Calculated properties

Si: silicon with 1 P and 2 Sb added, and 4 Si removed, in charge state +2, structure 98b0c7 | PBEsol | energy relative to the initial configuration: -0.33 eV